First-principles data

InBr3 (space group C2/m), holes by HSE06 with spin–orbit coupling -> S at carrier concentration 1e+18 cm⁻³ and T = 900 K 832 μV K⁻¹, S at carrier concentration 1e+19 cm⁻³ and T = 900 K 633 μV K⁻¹, S at carrier concentration 1e+20 cm⁻³ and T = 900 K 435 μV K⁻¹, S at carrier concentration 1e+21 cm⁻³ and T = 900 K 236 μV K⁻¹
Y2Si2O7 (space group Pnma), CB electrons by r2SCAN with spin–orbit coupling -> S at carrier concentration 1e+18 cm⁻³ and T = 900 K -553 μV K⁻¹, S at carrier concentration 1e+19 cm⁻³ and T = 900 K -357 μV K⁻¹, S at carrier concentration 1e+20 cm⁻³ and T = 900 K -175 μV K⁻¹, S at carrier concentration 1e+21 cm⁻³ and T = 900 K -56 μV K⁻¹
Y2BaSi2O7F2 (space group P-1), CB electrons by HSE06 with spin–orbit coupling -> S at carrier concentration 1e+18 cm⁻³ and T = 900 K -617 μV K⁻¹, S at carrier concentration 1e+19 cm⁻³ and T = 900 K -420 μV K⁻¹, S at carrier concentration 1e+20 cm⁻³ and T = 900 K -234 μV K⁻¹, S at carrier concentration 1e+21 cm⁻³ and T = 900 K -104 μV K⁻¹
CaTi2O5 (space group Pbam), electrons by HSE06 with spin–orbit coupling -> S at carrier concentration 1e+18 cm⁻³ and T = 900 K -774 μV K⁻¹, S at carrier concentration 1e+19 cm⁻³ and T = 900 K -576 μV K⁻¹, S at carrier concentration 1e+20 cm⁻³ and T = 900 K -378 μV K⁻¹, S at carrier concentration 1e+21 cm⁻³ and T = 900 K -178 μV K⁻¹
NbInO4 (space group Pnc2), holes in the valence band by r2SCAN with spin–orbit coupling -> S at carrier concentration 1e+18 cm⁻³ and T = 900 K 819 μV K⁻¹, S at carrier concentration 1e+19 cm⁻³ and T = 900 K 620 μV K⁻¹, S at carrier concentration 1e+20 cm⁻³ and T = 900 K 423 μV K⁻¹, S at carrier concentration 1e+21 cm⁻³ and T = 900 K 229 μV K⁻¹
K2NiF4-type Ca2SiO4 (space group I4/mmm), CB electrons by HSE06 with spin–orbit coupling -> S at carrier concentration 1e+18 cm⁻³ and T = 900 K -572 μV K⁻¹, S at carrier concentration 1e+19 cm⁻³ and T = 900 K -375 μV K⁻¹, S at carrier concentration 1e+20 cm⁻³ and T = 900 K -187 μV K⁻¹
MgZr4O9 (space group C2/m), holes by HSE06 with spin–orbit coupling (remark: The holes are so heavy that they may hop rather than move in bands, which the calculation assumes) -> S at carrier concentration 1e+18 cm⁻³ and T = 900 K 807 μV K⁻¹, S at carrier concentration 1e+19 cm⁻³ and T = 900 K 610 μV K⁻¹, S at carrier concentration 1e+20 cm⁻³ and T = 900 K 413 μV K⁻¹, S at carrier concentration 1e+21 cm⁻³ and T = 900 K 236 μV K⁻¹
AgZr2P3O12 (space group R-3c), holes in the valence band by r2SCAN with spin–orbit coupling (remark: The holes are so heavy that they may hop rather than move in bands, which the calculation assumes) -> S at carrier concentration 1e+18 cm⁻³ and T = 900 K 800 μV K⁻¹, S at carrier concentration 1e+19 cm⁻³ and T = 900 K 601 μV K⁻¹, S at carrier concentration 1e+20 cm⁻³ and T = 900 K 402 μV K⁻¹, S at carrier concentration 1e+21 cm⁻³ and T = 900 K 202 μV K⁻¹
ordered In0.75Al0.25N (space group Cm), holes in the valence band by r2SCAN with spin–orbit coupling (remark: The undoped crystal's own electrons and holes change the coefficient by 10 μV/K or more up to 10¹⁹ per cm³ at 900 K, and the second set's often at heavier doping and lower temperature too. Those values, of which some even have their sign reversed, hang on the gap, and on giving electrons and holes the same relaxation time. r2SCAN usually makes a gap too narrow. HSE06 gives these bands a gap of 1.42 eV) -> S at carrier concentration 1e+18 cm⁻³ and T = 900 K -39 μV K⁻¹, S at carrier concentration 1e+19 cm⁻³ and T = 900 K 536 μV K⁻¹, S at carrier concentration 1e+20 cm⁻³ and T = 900 K 369 μV K⁻¹, S at carrier concentration 1e+21 cm⁻³ and T = 900 K 198 μV K⁻¹
Ga2CaSe2S2 (space group Cccm), CB electrons by r2SCAN with spin–orbit coupling -> S at carrier concentration 1e+18 cm⁻³ and T = 900 K -624 μV K⁻¹, S at carrier concentration 1e+19 cm⁻³ and T = 900 K -428 μV K⁻¹, S at carrier concentration 1e+20 cm⁻³ and T = 900 K -246 μV K⁻¹, S at carrier concentration 1e+21 cm⁻³ and T = 900 K -101 μV K⁻¹
SmCsS2 (space group P63/mmc), CB electrons by r2SCAN with spin–orbit coupling -> S at carrier concentration 1e+18 cm⁻³ and T = 900 K -663 μV K⁻¹, S at carrier concentration 1e+19 cm⁻³ and T = 900 K -465 μV K⁻¹, S at carrier concentration 1e+20 cm⁻³ and T = 900 K -270 μV K⁻¹, S at carrier concentration 1e+21 cm⁻³ and T = 900 K -102 μV K⁻¹
AgTlI2 (space group I4/mcm), holes in the valence band by r2SCAN with spin–orbit coupling -> S at carrier concentration 1e+18 cm⁻³ and T = 900 K 760 μV K⁻¹, S at carrier concentration 1e+19 cm⁻³ and T = 900 K 563 μV K⁻¹, S at carrier concentration 1e+20 cm⁻³ and T = 900 K 366 μV K⁻¹, S at carrier concentration 1e+21 cm⁻³ and T = 900 K 178 μV K⁻¹
Ir2ZnSe4 (space group Fd-3m), CB electrons by HSE06 with spin–orbit coupling -> S at carrier concentration 1e+18 cm⁻³ and T = 900 K -687 μV K⁻¹, S at carrier concentration 1e+19 cm⁻³ and T = 900 K -489 μV K⁻¹, S at carrier concentration 1e+20 cm⁻³ and T = 900 K -297 μV K⁻¹, S at carrier concentration 1e+21 cm⁻³ and T = 900 K -141 μV K⁻¹
Ag3TaTe2Se2 (space group Cmm2), holes by r2SCAN with spin–orbit coupling -> S at carrier concentration 1e+18 cm⁻³ and T = 900 K 618 μV K⁻¹, S at carrier concentration 1e+19 cm⁻³ and T = 900 K 423 μV K⁻¹, S at carrier concentration 1e+20 cm⁻³ and T = 900 K 245 μV K⁻¹, S at carrier concentration 1e+21 cm⁻³ and T = 900 K 116 μV K⁻¹
pseudobrookite-type TiGa2O5, holes in the valence band by HSE06 with spin–orbit coupling -> S at carrier concentration 1e+18 cm⁻³ and T = 900 K 795 μV K⁻¹, S at carrier concentration 1e+19 cm⁻³ and T = 900 K 597 μV K⁻¹, S at carrier concentration 1e+20 cm⁻³ and T = 900 K 399 μV K⁻¹, S at carrier concentration 1e+21 cm⁻³ and T = 900 K 209 μV K⁻¹
Pd2CaSr7O12 (space group R32), holes in the valence band by r2SCAN with spin–orbit coupling -> S at carrier concentration 1e+18 cm⁻³ and T = 900 K 792 μV K⁻¹, S at carrier concentration 1e+19 cm⁻³ and T = 900 K 594 μV K⁻¹, S at carrier concentration 1e+20 cm⁻³ and T = 900 K 397 μV K⁻¹, S at carrier concentration 1e+21 cm⁻³ and T = 900 K 210 μV K⁻¹
Na2S4O6·2H2O (space group C2), CB electrons by r2SCAN with spin–orbit coupling -> S at carrier concentration 1e+18 cm⁻³ and T = 900 K -734 μV K⁻¹, S at carrier concentration 1e+19 cm⁻³ and T = 900 K -535 μV K⁻¹, S at carrier concentration 1e+20 cm⁻³ and T = 900 K -335 μV K⁻¹, S at carrier concentration 1e+21 cm⁻³ and T = 900 K -125 μV K⁻¹
La2GeI2 (space group P-3m1), holes in the valence band by HSE06 with spin–orbit coupling -> S at carrier concentration 1e+18 cm⁻³ and T = 900 K -221 μV K⁻¹, S at carrier concentration 1e+19 cm⁻³ and T = 900 K -11 μV K⁻¹, S at carrier concentration 1e+20 cm⁻³ and T = 900 K 363 μV K⁻¹, S at carrier concentration 1e+21 cm⁻³ and T = 900 K 193 μV K⁻¹
Na3Ca2TaO6 (space group Fddd), holes by HSE06 with spin–orbit coupling -> S at carrier concentration 1e+18 cm⁻³ and T = 900 K 868 μV K⁻¹, S at carrier concentration 1e+19 cm⁻³ and T = 900 K 670 μV K⁻¹, S at carrier concentration 1e+20 cm⁻³ and T = 900 K 472 μV K⁻¹, S at carrier concentration 1e+21 cm⁻³ and T = 900 K 274 μV K⁻¹
RbNaTiO3 (space group C2/c), electrons by r2SCAN with spin–orbit coupling -> S at carrier concentration 1e+18 cm⁻³ and T = 900 K -755 μV K⁻¹, S at carrier concentration 1e+19 cm⁻³ and T = 900 K -556 μV K⁻¹, S at carrier concentration 1e+20 cm⁻³ and T = 900 K -359 μV K⁻¹, S at carrier concentration 1e+21 cm⁻³ and T = 900 K -165 μV K⁻¹
BrCl (space group Cmcm), CB electrons by r2SCAN with spin–orbit coupling -> S at carrier concentration 1e+18 cm⁻³ and T = 900 K -844 μV K⁻¹, S at carrier concentration 1e+19 cm⁻³ and T = 900 K -646 μV K⁻¹, S at carrier concentration 1e+20 cm⁻³ and T = 900 K -448 μV K⁻¹, S at carrier concentration 1e+21 cm⁻³ and T = 900 K -253 μV K⁻¹
V2O5 (space group C2/m), electrons by r2SCAN with spin–orbit coupling -> S at carrier concentration 1e+18 cm⁻³ and T = 900 K -772 μV K⁻¹, S at carrier concentration 1e+19 cm⁻³ and T = 900 K -574 μV K⁻¹, S at carrier concentration 1e+20 cm⁻³ and T = 900 K -376 μV K⁻¹, S at carrier concentration 1e+21 cm⁻³ and T = 900 K -184 μV K⁻¹
HgKF3 (space group Pm-3m), holes in the valence band by HSE06 with spin–orbit coupling -> S at carrier concentration 1e+18 cm⁻³ and T = 900 K 764 μV K⁻¹, S at carrier concentration 1e+19 cm⁻³ and T = 900 K 566 μV K⁻¹, S at carrier concentration 1e+20 cm⁻³ and T = 900 K 367 μV K⁻¹, S at carrier concentration 1e+21 cm⁻³ and T = 900 K 169 μV K⁻¹
GaS2 (space group P-1), CB electrons by r2SCAN with spin–orbit coupling -> S at carrier concentration 1e+18 cm⁻³ and T = 900 K -642 μV K⁻¹, S at carrier concentration 1e+19 cm⁻³ and T = 900 K -446 μV K⁻¹, S at carrier concentration 1e+20 cm⁻³ and T = 900 K -259 μV K⁻¹, S at carrier concentration 1e+21 cm⁻³ and T = 900 K -103 μV K⁻¹
β-NaFeO2-type GaLiS2, holes in the valence band by r2SCAN with spin–orbit coupling -> S at carrier concentration 1e+18 cm⁻³ and T = 900 K 733 μV K⁻¹, S at carrier concentration 1e+19 cm⁻³ and T = 900 K 535 μV K⁻¹, S at carrier concentration 1e+20 cm⁻³ and T = 900 K 340 μV K⁻¹, S at carrier concentration 1e+21 cm⁻³ and T = 900 K 162 μV K⁻¹
La2SiO4CN2 (space group P21/c), holes in the valence band by HSE06 with spin–orbit coupling -> S at carrier concentration 1e+18 cm⁻³ and T = 900 K 792 μV K⁻¹, S at carrier concentration 1e+19 cm⁻³ and T = 900 K 594 μV K⁻¹, S at carrier concentration 1e+20 cm⁻³ and T = 900 K 396 μV K⁻¹, S at carrier concentration 1e+21 cm⁻³ and T = 900 K 202 μV K⁻¹
Ni4Ti2ZrSb4 (space group I-42m), CB electrons by HSE06 with spin–orbit coupling -> S at carrier concentration 1e+18 cm⁻³ and T = 900 K -262 μV K⁻¹, S at carrier concentration 1e+19 cm⁻³ and T = 900 K -490 μV K⁻¹, S at carrier concentration 1e+20 cm⁻³ and T = 900 K -315 μV K⁻¹, S at carrier concentration 1e+21 cm⁻³ and T = 900 K -141 μV K⁻¹
ZnLaCsTe3 (space group Cmcm), holes in the valence band by r2SCAN with spin–orbit coupling -> S at carrier concentration 1e+18 cm⁻³ and T = 900 K 667 μV K⁻¹, S at carrier concentration 1e+19 cm⁻³ and T = 900 K 469 μV K⁻¹, S at carrier concentration 1e+20 cm⁻³ and T = 900 K 276 μV K⁻¹, S at carrier concentration 1e+21 cm⁻³ and T = 900 K 109 μV K⁻¹
Nb3TiO6 (space group R-3), holes in the valence band by r2SCAN+U with spin–orbit coupling (remark: The undoped crystal's own electrons and holes change the coefficient by 10 μV/K or more up to 10¹⁸ per cm³ at 600 K and up to 10²⁰ at 900 K, and the second set's often at heavier doping and lower temperature too. Those values hang on the gap, and on giving electrons and holes the same relaxation time. HSE06 gives these bands a gap of 1.36 eV) -> S at carrier concentration 1e+18 cm⁻³ and T = 900 K 119 μV K⁻¹, S at carrier concentration 1e+19 cm⁻³ and T = 900 K 264 μV K⁻¹, S at carrier concentration 1e+20 cm⁻³ and T = 900 K 352 μV K⁻¹, S at carrier concentration 1e+21 cm⁻³ and T = 900 K 161 μV K⁻¹
AuInO2 (space group R-3m), electrons by r2SCAN with spin–orbit coupling (remark: The undoped crystal's own electrons and holes change the coefficient by 10 μV/K or more up to 10¹⁸ per cm³ at 300 K, up to 10¹⁹ at 600 K and up to 10²⁰ at 900 K, and the second set's often at heavier doping and lower temperature too. Those values, of which some even have their sign reversed, hang on the gap, and on giving electrons and holes the same relaxation time. r2SCAN usually makes a gap too narrow. HSE06 gives these bands a gap of 0.95 eV) -> S at carrier concentration 1e+18 cm⁻³ and T = 900 K 10 μV K⁻¹, S at carrier concentration 1e+19 cm⁻³ and T = 900 K -10 μV K⁻¹, S at carrier concentration 1e+20 cm⁻³ and T = 900 K -108 μV K⁻¹
GaAlSbAs (space group R3m), electrons by r2SCAN with spin–orbit coupling (remark: The undoped crystal's own electrons and holes change the coefficient by 10 μV/K or more up to 10¹⁹ per cm³ at 300 K, up to 10¹⁹ at 600 K and up to 10¹⁹ at 900 K, and the second set's often at heavier doping and lower temperature too. Those values hang on the gap, and on giving electrons and holes the same relaxation time. r2SCAN usually makes a gap too narrow. HSE06 gives these bands a gap of 0.04 eV; Its coefficient falls faster with doping than any band allows, so the sums have failed) -> S at carrier concentration 1e+18 cm⁻³ and T = 900 K -41 μV K⁻¹, S at carrier concentration 1e+19 cm⁻³ and T = 900 K -67 μV K⁻¹, S at carrier concentration 1e+20 cm⁻³ and T = 900 K -85 μV K⁻¹
antiperovskite Sr3SbN (space group Pm-3m), holes in the valence band by HSE06 with spin–orbit coupling -> S at carrier concentration 1e+18 cm⁻³ and T = 900 K 494 μV K⁻¹, S at carrier concentration 1e+19 cm⁻³ and T = 900 K 372 μV K⁻¹, S at carrier concentration 1e+20 cm⁻³ and T = 900 K 198 μV K⁻¹, S at carrier concentration 1e+21 cm⁻³ and T = 900 K 91 μV K⁻¹